Calculated properties

We ran r²SCAN on an O atom (bonded to 1 In and 3 Zn; 2.81 Å from the defect) at an O vacancy with one H 2.1 Å away (charge -1; as H on metal; the missing O was bonded to 2 Ga and 1 Zn; the metals nearest to the vacant site are Ga at 1.4 Å, Ga at 1.4 Å, Zn at 1.9 Å, Ga at 3.8 Å and In at 3.8 Å) in amorphous InGaZnO4 of low density (5.24 g/cm³) (remark: not checked against measurements; a learned potential made the glass; metals trap two of the electrons, and in HSE06 such forms are almost never as stable as charge +1; without the cell's charged background, about 0.2 eV higher per unit of positive charge; with the core hole its sign may differ) and found that its initial-state chemical shift of the O 1s binding energy from its mean in the defect-free film is 0.10 eV and its defect-induced initial-state shift in the O 1s binding energy of the same atom is -0.23 eV. We ran PW6B95-D3(BJ)//ωB97X-D3(BJ) on the reactant complex of the gas-phase abstraction Ru(Me-amd)2(CO)2 + CH3 → Ru(CH3NC(CH3)NCH2)(Me-amd)(CO)2 + CH4 (doublet; Me-amd: N,N'-dimethylacetamidinate) (remark: not checked against measurements) and found that its ΔH_298 with respect to the isolated reactants is -5.2 kJ mol⁻¹.